Relaxed structures from a DFT study of a free-standing (-201) film of 6 cation layers cut from β (C2/m) Ga2O3; indexed on a 12.2 × 3.0 × 5.8 Å cell, 2×1 cell, with 2 × (O added as a peroxide) on each face per 45 Å² cell

They can include metastable forms, forms that only their symmetry keeps from distorting, and reference structures, such as a clean host or a free molecule. Many lattices were held, and may come from another functional. Learned potentials proposed many of the starting structures, and made any amorphous part.

A film (24 Ga and 40 O atoms), relaxed in r2SCAN+rVV10:
64
Lattice="6.0842 0 0 1.521 7.3714 0 0 0 30.9" pbc="T T F"
O 5.172 4.679 7.008
O 6.359 3.833 7.314
O 2.755 5.755 8.258
Ga 1.266 4.693 8.569
Ga 4.585 4.861 8.71
O 6.092 5.765 9.468
O 4.489 3.272 9.704
O 3.287 5.917 9.667
O 1.586 3.274 9.769
O 6.104 0.773 9.901
Ga 6.056 2.562 10.538
Ga 3.056 2.784 10.84
Ga 6.226 7.136 10.756
Ga 2.896 7.294 10.949
O 4.433 1.611 11.686
O 4.582 6.656 11.698
O 1.638 1.651 11.786
O 6.051 4.031 11.951
O 1.482 6.58 11.999
O 3.058 4.174 12.072
Ga 1.462 4.858 12.618
Ga 4.608 5.009 12.561
Ga 4.551 1.494 13.557
Ga 1.536 1.509 13.661
O 3.061 2.369 14.217
O 6.071 2.35 14.183
O 4.584 4.823 14.428
O 3.047 7.199 14.408
O 6.079 7.23 14.408
O 1.505 4.773 14.467
Ga 1.52 6.565 15.423
Ga 4.566 6.552 15.434
Ga 3.044 3.838 15.465
Ga 6.089 3.825 15.476
O 6.104 5.616 16.432
O 1.531 3.159 16.491
O 4.562 3.192 16.491
O 3.025 5.566 16.471
O 3.027 0.649 16.683
O 6.101 0.669 16.716
Ga 4.551 1.51 17.239
Ga 1.537 1.524 17.343
Ga 2.998 5.381 18.338
Ga 6.145 5.53 18.28
O 4.55 6.214 18.826
O 6.125 3.808 18.899
O 1.555 6.358 18.948
O 4.448 1.367 19.114
O 1.654 1.406 19.214
O 3.024 3.733 19.202
Ga 4.71 3.096 19.951
Ga 3.031 0.232 20.058
Ga 1.381 3.254 20.144
Ga 6.114 0.458 20.361
O 6.066 2.246 20.999
O 6.022 7.116 21.13
O 4.319 4.473 21.233
O 3.117 7.118 21.195
O 1.513 4.625 21.431
Ga 3.02 5.53 22.189
Ga 6.34 5.697 22.331
O 4.851 4.635 22.641
O 7.331 6.557 23.586
O 2.433 5.71 23.892

A film (24 Ga and 40 O atoms), relaxed in r2SCAN+rVV10:
64
Lattice="6.0842 0 0 1.521 7.3714 0 0 0 30.8" pbc="T T F"
O 7.026 4.879 7.006
O 5.776 4.138 7.295
Ga 4.874 4.85 8.711
Ga 1.658 5.009 8.667
O 0.808 0.443 9.108
O 3.306 5.649 9.209
O 6.248 5.858 9.495
O 5.704 1.104 9.605
O 1.647 3.379 9.666
O 4.588 3.374 9.819
Ga 6.198 2.701 10.53
Ga 3.107 7.042 10.605
Ga 3.078 2.796 10.751
Ga 6.249 7.242 10.751
O 1.585 1.618 11.566
O 4.633 6.611 11.606
O 4.403 1.59 11.678
O 1.646 6.639 11.758
O 6.159 4.077 11.95
O 3.084 4.176 12.018
Ga 1.546 4.978 12.55
Ga 4.653 4.969 12.486
Ga 1.506 1.472 13.447
Ga 4.526 1.508 13.533
O 6.08 2.332 14.094
O 2.998 2.352 14.118
O 4.59 4.807 14.348
O 3.047 7.191 14.292
O 6.091 7.2 14.293
O 1.521 4.802 14.385
Ga 4.564 6.547 15.333
Ga 1.532 6.57 15.347
Ga 3.033 3.829 15.366
Ga 6.095 3.82 15.376
O 6.104 5.616 16.341
O 1.528 3.176 16.412
O 4.558 3.174 16.378
O 3.036 5.569 16.38
O 3.033 0.648 16.579
O 6.104 0.671 16.624
Ga 1.544 1.528 17.238
Ga 4.553 1.507 17.152
Ga 3.003 5.381 18.246
Ga 6.147 5.526 18.186
O 4.554 6.214 18.735
O 6.124 3.805 18.805
O 1.557 6.356 18.853
O 4.451 1.366 19.023
O 1.658 1.405 19.111
O 3.031 3.732 19.107
Ga 4.715 3.095 19.861
Ga 3.032 0.232 19.964
Ga 1.386 3.25 20.044
Ga 6.116 0.456 20.264
O 6.073 2.243 20.903
O 6.024 7.116 21.036
O 4.322 4.469 21.143
O 3.119 7.117 21.099
O 1.515 4.624 21.33
Ga 3.022 5.527 22.091
Ga 6.343 5.695 22.234
O 4.857 4.633 22.549
O 7.337 6.554 23.487
O 2.437 5.704 23.794

A film (24 Ga and 40 O atoms), relaxed in r2SCAN+rVV10:
64
Lattice="6.0842 0 0 1.521 7.3714 0 0 0 30.9" pbc="T T F"
O 6.407 5.927 7.016
O 5.33 4.918 7.182
O 1.761 3.661 8.412
Ga 1.394 5.507 8.443
Ga 4.584 5.023 8.853
O 3.044 6.032 9.298
O 4.49 3.346 9.739
O 6.087 5.783 9.714
O 1.595 3.191 9.78
O 6.012 0.795 9.894
Ga 6.019 2.571 10.55
Ga 2.87 7.215 10.798
Ga 3.086 2.767 10.86
Ga 6.185 7.214 10.891
O 1.621 1.643 11.709
O 4.429 1.636 11.748
O 4.507 6.672 11.71
O 6.047 4.022 11.98
O 3.033 4.199 12.037
O 1.515 6.62 12.022
Ga 1.451 4.889 12.613
Ga 4.589 5.014 12.551
Ga 1.523 1.474 13.583
Ga 4.542 1.518 13.626
O 6.088 2.339 14.187
O 3.017 2.375 14.193
O 4.569 4.817 14.417
O 3.039 7.201 14.413
O 6.066 7.226 14.406
O 1.495 4.782 14.462
Ga 4.551 6.545 15.433
Ga 1.513 6.566 15.422
Ga 3.021 3.836 15.455
Ga 6.084 3.824 15.466
O 6.087 5.613 16.426
O 1.518 3.17 16.499
O 4.548 3.178 16.462
O 3.015 5.563 16.467
O 3.017 0.649 16.678
O 6.087 0.667 16.715
Ga 4.538 1.509 17.24
Ga 1.525 1.525 17.33
Ga 2.979 5.378 18.333
Ga 6.124 5.525 18.274
O 4.53 6.212 18.821
O 6.1 3.804 18.893
O 1.534 6.354 18.941
O 4.43 1.367 19.111
O 1.634 1.405 19.204
O 3.005 3.731 19.197
Ga 4.689 3.095 19.951
Ga 3.009 0.231 20.051
Ga 1.36 3.252 20.136
Ga 6.093 0.457 20.351
O 6.048 2.244 20.994
O 6 7.117 21.122
O 4.294 4.471 21.231
O 3.095 7.117 21.187
O 1.489 4.626 21.421
Ga 2.995 5.53 22.181
Ga 6.316 5.698 22.322
O 4.828 4.637 22.637
O 7.308 6.557 23.577
O 2.409 5.708 23.884
